First-principles data

At the rev-vdW-DF2 level, AuCl3 (space group P21/c) shows an onset of strong absorption (10 per μm) of 1.537 eV, a reflectance at 589 nm of 28.36 %, a refractive index at 589 nm of 2.244, an extinction coefficient at 589 nm of 1.416, a refractive index at 193 nm of 2.005 and an extinction coefficient at 193 nm of 0.271.

At the DFT (PBEsol) level, Lu2ScAuO6 (space group P-1, no. 2) (on the lattice of Lu2ScCuO6) shows an onset of strong absorption (10 per μm) of 2.771 eV, a reflectance at 589 nm of 20.64 %, a refractive index at 589 nm of 2.665, an extinction coefficient at 589 nm of 0.006, a refractive index at 193 nm of 2.633 and an extinction coefficient at 193 nm of 1.286.

At the hybrid DFT (HSE06) level, GeSiO3 (space group Pm-3m, no. 221) (on the lattice of GeTiO3) shows an onset of strong absorption (10 per μm) of 3.994 eV, a reflectance at 589 nm of 17.04 %, an extinction coefficient at 589 nm of 0.000, a refractive index at 193 nm of 2.328 and an extinction coefficient at 193 nm of 1.996.

According to hybrid DFT (HSE06), Al6PAs5 (space group R3, no. 146) (on the lattice of Ga6PAs5) has an onset of strong absorption (10 per μm) of 3.666 eV, a reflectance at 589 nm of 24.71 %, a refractive index at 589 nm of 2.977, an extinction coefficient at 589 nm of 0.000, a refractive index at 193 nm of 1.895 and an extinction coefficient at 193 nm of 2.994.

At the DFT (PBEsol) level, ZnS (zinc sulfide) (space group P63/mmc, no. 194) shows an onset of strong absorption (10 per μm) of 3.002 eV, a reflectance at 589 nm of 20.57 %, a refractive index at 589 nm of 2.660, an extinction coefficient at 589 nm of 0.036, a refractive index at 193 nm of 2.181 and an extinction coefficient at 193 nm of 1.900. As measured, ZnS (phase not stated) has a refractive index of 2.35 (visible to near-IR).

At the DFT (PBEsol) level, In2CS (space group I-42d, no. 122) (+4.5% uniaxial strain along [110]) shows an onset of strong absorption (10 per μm) of 2.144 eV, a reflectance at 589 nm of 30.49 %, a refractive index at 589 nm of 3.404, an extinction coefficient at 589 nm of 0.442, a refractive index at 193 nm of 1.728 and an extinction coefficient at 193 nm of 1.963.

According to hybrid DFT (HSE06), Ga7P2As3Sb2 (space group Cm) (at 1 GPa) has an onset of strong absorption (10 per μm) of 2.467 eV, a reflectance at 589 nm of 34.41 %, a refractive index at 589 nm of 3.825, an extinction coefficient at 589 nm of 0.221, a refractive index at 193 nm of 1.504 and an extinction coefficient at 193 nm of 2.870.

At the mTASK level, Ga2SeSTe (space group Cc, no. 9) shows an onset of strong absorption (10 per μm) of 3.720 eV, a reflectance at 589 nm of 17.01 %, a refractive index at 589 nm of 2.404, an extinction coefficient at 589 nm of 0.000, a refractive index at 193 nm of 2.199 and an extinction coefficient at 193 nm of 1.478.

At the DFT (r2SCAN) level, wurtzstannite CZTS (at 12 GPa) shows an onset of strong absorption (10 per μm) of 2.419 eV, a reflectance at 589 nm of 25.91 %, a refractive index at 589 nm of 3.034, an extinction coefficient at 589 nm of 0.324, a refractive index at 193 nm of 2.655 and an extinction coefficient at 193 nm of 1.709. In experiments on Cu2ZnSnS4 (I-4) at ambient pressure, the refractive index is 2.715 (at 400 nm, 300 K, spectroscopic ellipsometry).

At the HSE06+D3(BJ) level, AgAuCl4 (silver tetrachloroaurate) (space group C2/m, no. 12) (on the lattice of AgAuBr4) shows an onset of strong absorption (10 per μm) of 2.319 eV, a reflectance at 589 nm of 14.67 %, a refractive index at 589 nm of 2.242, an extinction coefficient at 589 nm of 0.017, a refractive index at 193 nm of 0.881 and an extinction coefficient at 193 nm of 0.527.

According to DFT (r2SCAN), AgAlO2 (silver aluminate) (space group P63/mmc, no. 194) (+1.2% biaxial strain in the (11-20) plane) has an onset of strong absorption (10 per μm) of 3.361 eV, a reflectance at 589 nm of 17.82 %, a refractive index at 589 nm of 2.461, an extinction coefficient at 589 nm of 0.000, a refractive index at 193 nm of 0.888 and an extinction coefficient at 193 nm of 1.018.

At the hybrid DFT (HSE06) level, ordered Si1.5Ge0.5C3 (space group Cm, no. 8) (+1.2% uniaxial strain along [100]) shows an onset of strong absorption (10 per μm) of 4.262 eV, a reflectance at 589 nm of 22.00 %, a refractive index at 589 nm of 2.766, an extinction coefficient at 589 nm of 0.020, a refractive index at 193 nm of 3.682 and an extinction coefficient at 193 nm of 1.106.

At the TPSSh level, Fr2KScCl6 (space group Fm-3m, no. 225) shows an onset of strong absorption (10 per μm) of 5.488 eV, a reflectance at 589 nm of 6.901 %, a refractive index at 589 nm of 1.713, an extinction coefficient at 589 nm of 0.000, a refractive index at 193 nm of 1.617 and an extinction coefficient at 193 nm of 0.007.

At the HLE16 level, CsSrBi (space group P4/nmm, no. 129) (at 1 GPa) shows an onset of strong absorption (10 per μm) of 2.431 eV, a reflectance at 589 nm of 25.89 %, a refractive index at 589 nm of 3.071, an extinction coefficient at 589 nm of 0.054, a refractive index at 193 nm of 0.870 and an extinction coefficient at 193 nm of 1.101.

According to mBJ, YScC3N6 (space group Cm) has an onset of strong absorption (10 per μm) of 3.913 eV, a reflectance at 589 nm of 14.60 %, a refractive index at 589 nm of 2.237, an extinction coefficient at 589 nm of 0.000, a refractive index at 193 nm of 1.830 and an extinction coefficient at 193 nm of 1.054.

At the DFT (r2SCAN) level, CsICl6 (space group R-3, no. 148) shows an onset of strong absorption (10 per μm) of 2.721 eV, a reflectance at 589 nm of 19.13 %, a refractive index at 589 nm of 2.555, an extinction coefficient at 589 nm of 0.000, a refractive index at 193 nm of 0.936 and an extinction coefficient at 193 nm of 0.000.